{"formula": "low quartz (SiO₂)", "case": "arsenic substitutional on silicon (As(Si)), charge 0, spin 1/2, about C2 symmetry, nucleus: Si with 4 O at 1.61 to 1.62 Å, 4.73 Å from the atom with the most spin, mean of 2 alike", "xc": "PBEsol on HSE06 geometries", "remark": "this charge is never the stable one; the isotropic part lacks core polarization", "²⁹Si a_iso [MHz]": 0.41, "anisotropic HF interaction constant b for ²⁹Si (defined by A∥ = a + 2b) [MHz]": -0.13}
{"formula": "AlH₂(CH₂CHCH₂) on the mixed aluminum/cobalt-terminated CoAl (110) surface", "xc": "rev-vdW-DF2", "remark": "some starts fell apart, so it may be short-lived", "ΔZPVE on adsorption [eV]": 0, "q_Bader(ads) [e]": 0.40, "work function change upon adsorption at one adsorbate per 0.91 nm² [eV]": -0.56, "maximum harmonic vibrational wavenumber of the adsorbate [cm^-1]": 3132}
{"formula": "Si", "sg": "Fd3̄m", "case": "ordered substitutional alloy with B occupying 1/8 of the Si sites, P4̄3m Si₇B cell, zero net charge, (111)[112̄] shear deformation with all other strains free to relax", "xc": "r²SCAN", "elastic strain energy per atom at a shear strain of 21% [meV per atom]": 106.7, "elastic strain energy per atom at a shear strain of 24.5% [meV per atom]": 143.4, "elastic strain energy per atom at a shear strain of 28% [meV per atom]": 182.0, "elastic strain energy per atom at a shear strain of 31.5% [meV per atom]": 221.3, "elastic strain energy per atom at a shear strain of 35% [meV per atom]": 263.7, "elastic strain energy per atom at a shear strain of 36.8% [meV per atom]": 284.9}
{"formula": "InGaZnO₄ (amorphous, quench rate = 270 K/ps)", "case": "O atom (bonded to 3 In and 1 Zn; 3.21 Å from the defect) at interstitial H (charge +1; as a hydroxyl; nearest metals In at 2.6 Å, In at 2.7 Å, In at 2.8 Å, Ga at 2.8 Å and Zn at 2.9 Å)", "xc": "HSE06 on r2SCAN geometries", "remark": "such values missed their lab check; a learned potential made the glass; includes a lasting rearrangement of the glass", "¹⁷O quadrupole coupling C_Q (eQV_zz/h) [MHz]": 2.60}